* Ba₆Ru₂ON₆ (No. 148): r2SCAN meta-GGA 15 component of the elastic stiffness tensor in Voigt notation -0.5 GPa
* Gd₃Ni₈Al (No. 194): r2SCAN meta-GGA smallest nickel–nickel separation d_min 2.44 Å, shortest Ni–Al bond length 2.51 Å, shortest Gd–Ni bond length 2.83 Å
* Li₂Ni₃F₈ (No. 12): HSE06 hybrid DFT calculated electronic band gap 6.06 eV
* Hf₂Zn₃In₃ (No. 47): r2SCAN meta-GGA imaginary part of the interband dielectric function at 0.5 eV 11, imaginary part of the interband dielectric function at 0.75 eV 7.9, imaginary part of the interband dielectric function at 1 eV 9.4, imaginary part of the interband dielectric function at 1.25 eV 13, imaginary part of the interband dielectric function at 1.5 eV 16, imaginary part of the interband dielectric function at 2 eV 28